Computed values

We ran HSE06 on r²SCAN+rVV10 geometries on rock-salt MgO with 2 Be for Mg in 16 formula units (one quasi-random cell, (111) film at -2% biaxial strain, space group P1) (remark: not checked against measurements) and found that its theoretical band gap is 6.7 eV.
When an O atom (bonded to 3 Zn at 1.83 to 1.95 Å) in gallium zinc oxide (amorphous, 1 Ga per 5 Zn) (no defects, quench #1) is calculated with r2SCAN (remark: such values missed their lab check; a learned potential made the glass), the quadrupole coupling C_Q of ¹⁷O is 6.36 MHz and the field-gradient asymmetry η is 0.23.
We ran PBEsol ΔSCF on r²SCAN+rVV10 geometries on an O atom (in a molecule with no bond to the surface; bonded to C; accepting 2 H bonds from O) of intact adsorbed butanal on α-cristobalite SiO2 (101) with silanol number αOH = 4.9 nm⁻² (single silanols) (adsorbate coverage of 0.61 per nm²) (remark: not checked against measurements; at best metastable, as a reacted form is lower) and found that its core-level O 1s binding-energy shift (relative to O bonded to C in gaseous butanal) is 0.50 eV.
We ran ωB97M-V/SMD//B3LYP-D4 on the first transition state in the aqueous cleavage of the Si-Si bond of Si(OH)2F-SiH3 (a cluster model of silicon) by HF2⁻ (3 further explicit waters, etchant at 1 mol/L, associative path; at this point: Si-F forms) and found that its Si-Si Wiberg bond order (bond to the leaving group) is 0.90, its intrinsic atomic orbital charge on the central Si is 1.59 e, its intrinsic atomic orbital charge on the leaving Si is 0.30 e and its Si-F Wiberg bond order (forming bond) is 0.16.
When an In atom (bonded to 6 O; 2.76 Å from the defect) at an O vacancy holding two H (charge +2; as one H on metal and a hydroxyl; the missing O was bonded to 4 In; nearest metals In at 1.9 Å, In at 2.2 Å, In at 2.3 Å, In at 2.5 Å and In at 3.7 Å) in amorphous In2O3 (a-In2O3) is calculated with HSE06 on r²SCAN geometries (remark: such values missed their lab check, which had only other elements; a learned potential made the glass; the sign means little, as η is near 1), the quadrupole coupling C_Q of ¹¹⁵In is -215 MHz.
We ran r²SCAN ΔSCF on a Si atom (bonded to 4 O at 1.60 to 1.62 Å; 5.2 Å into the amorphous SiO2 from the electrode's outer plane) in a stack of amorphous SiO2 between Mo(110) electrodes with 1.8 more O per nm² (remark: atoms' shifts narrowly missed their lab check; one small model of the interface; the stack has a lower, rebuilt form; the shift's zero is unsure by a few tenths of an eV; the frozen core made Si's shifts 12% too large in test molecules) and found that its core-level Si 2p binding-energy shift (relative to the mean line 3 to 5.5 Å from the metal in the amorphous SiO2) is -0.01 eV.
When a Cl atom (bonded to Si of the surface; one of 2 alike) of reacted Si2Cl6 (split into Cl4Si2 (on Ni and Si) and 2 × Cl (on Si)) on clean (010)-oriented NiSi surface (Pnma convention, b shorter than a and c) (adsorbate coverage of 0.89 per nm²) is calculated with r²SCAN ΔSCF on r²SCAN+rVV10 geometries (remark: not checked against measurements; the thin slab distorts; the surface is metastable, as it has a lower form; other products may be lower), the core-level Cl 2p3/2 binding-energy shift (relative to Cl bonded to Si in gaseous Si2Cl6, after adding the adsorbate-free surface's work function) is -3.15 eV, the initial-state part of the Cl 2p3/2 shift (relative to Cl bonded to Si in gaseous Si2Cl6, after adding the adsorbate-free surface's work function) is -0.46 eV and the final-state (screening) part of the Cl 2p3/2 shift (relative to Cl bonded to Si in gaseous Si2Cl6, after adding the adsorbate-free surface's work function) is -2.69 eV.
When the reaction OH* + BuPO3H2 → O2P(OH)Bu* + H2O (BuPO3H2 = butylphosphonic acid) on Cu2O(100) slab with 5.6 bridge-bonded OH per nm² (native Cu oxide model) (1.43 nm² slab cell, gas phase at 10 Pa) is calculated with transition-state theory on rev-vdW-DF2//r²SCAN+rVV10 (remark: this method missed its lab check on sticking probabilities), the Arrhenius activation energy of the reaction from the adsorbed state (250 °C) is 0.40 eV, the log10 of the rate constant of the reaction from the adsorbed state in s⁻¹ (250 °C) is 9.1 and the log10 of the reaction probability per collision (250 °C) is 0.0.
When Ru(CO)5(ads) on RuAl(100) with Al termination is calculated with rev-vdW-DF2 (remark: this method missed its lab check), the adsorption energy (negative if bound) is -2.18 eV and the formation energy (against Ru(s), CH4(g), H2O(g) and H2(g)) is 8.16 eV.
When Mo(NMe2)4 adsorbed on hydroxylated α-Al2O3(0001), with 15.3 bridging OH per nm² (coverage 0.73 per nm², intact) is calculated with rev-vdW-DF2//r²SCAN+rVV10 (remark: not checked against measurements), the adsorption energy (negative if bound) is -0.67 eV.
When gaseous Ru(O)H2⁻ (anion of: dihydridooxoruthenium) is calculated with ωB97M-V//ωB97X-D3(BJ), the ground-state spin multiplicity is 2.
We ran ωB97M-V with measured sublimation enthalpies on the reaction MoHCp(CO)3(g) + 5/2 N2H4(g) → Mo(s) + 5 HCN(g) + 3 CO(g) + 11/2 H2(g) (remark: this method missed its lab check) and found that its reaction enthalpy at 298 K is 4.69 eV.
When a substrate-free HfO2 film with a thickness of 5 cation layers, cut parallel to the (111) plane of the polar Pca21 crystal (polar along c, each face carrying 4 NH in place of 4 O per 45 Å²) is calculated with PBEsol on r²SCAN+rVV10 geometries (remark: not checked against measurements), the energy of the crystal that it was cut from relative to the bulk monoclinic (P21/c) phase is 60.0 meV per cation.
When monoclinic (P21/c) ZrO2 with Sc on 6.25% of the cation sites and compensating vacancies on 1.56% of the O sites (clamped to the polar phase's (001) plane at -3% biaxial strain, in its own lowest orientation, one quasi-random Zr30Sc2O63 cell) is calculated with LDA (remark: not checked against measurements), the shortest edge of the pseudocubic cell is 4.865 Å, the middle edge of the pseudocubic cell is 5.045 Å and the longest edge of the pseudocubic cell is 5.371 Å.
When the Σ5 (210)[001] symmetric tilt grain boundary in L12 Al3Sc is calculated with PBEsol (remark: not checked against measurements), the grain boundary energy is 0.964 J/m².
When an In atom (bonded to 6 O; 3.24 Å from the defect) at an O vacancy holding one H (charge +1; as H on metal; the missing O was bonded to 3 In and 1 Ga; nearest metals Ga at 1.8 Å, In at 2.2 Å, In at 2.3 Å, In at 2.3 Å and In at 3.4 Å) in amorphous In-Ga-Zn oxide (In:Ga:Zn = 5:1:3) is calculated with LAK on r²SCAN geometries (remark: such values missed their lab check, which had only other elements; a learned potential made the glass), the quadrupole coupling C_Q of ¹¹⁵In is 250 MHz.